Calculated properties

compound, case, theory, remark, "EB(Zn 2p3/2) (adsorbate-free surface E_vac = 0, calibrated to one experimental line) [eV]"
"bare, unpassivated amorphous InGaZnO4", "surface Zn atom (bonded to 3 O, and to Br of the adsorbate; 1.5 Å below the adsorbate-free surface's top heavy atom; one of 2 alike) beside reacted HBr (split into Br (on Zn) and H (on O)), surface coverage 0.86 nm⁻²", r2SCAN ΔSCF on r2SCAN+rVV10 geometries, "its lab check passed, but had no case like this; one small patch, and a learned potential made the glass; its calibration, in a metal, may not carry over; other products may be lower", 1027.48